formula  space group  case  functional  remark  γ_surf [J/m^2]  measured
SrBaCl4 (1 0 1) surface  P4/mmm  slab thickness = 4.1 Å  DFT (r2SCAN)  doubtful: it includes the strain energy of another functional's geometry  0.20  -
L12 Ni3Cu (1 1 1) surface  -  slab thickness = 8.1 Å  MEAM (force field)  -  1.45  -
Ag (11-20) surface  R-3m  slab thickness = 5.7 Å  MEAM (force field)  -  0.95  Ag (Fm-3m): mean surface energy = 1.1 J/m² (solid-vapour, at the melting point)
Al2Ga (0 0 1) surface  I4/mmm  slab thickness = 5.9 Å  PBE+D2  doubtful: it includes the strain energy of another functional's geometry  1.24  -
Sc3InN4  C2/m  (010) surface, 8.0 Å film  DFT (PBE)  doubtful: it includes the strain energy of another functional's geometry  2.36  -
LiNbO3-type TaLiO3 (11-20) surface  -  slab thickness = 10.3 Å  PET-OMAD-S (machine-learned potential)  -  1.33  -
alpha-WB (1 1 0) surface  -  slab thickness = 4.4 Å  DFT (r2SCAN)  -  2.46  -
SnPd (1 0 0) surface  Pnma  slab thickness = 12.3 Å  DFT (PBEsol)  -  1.40  -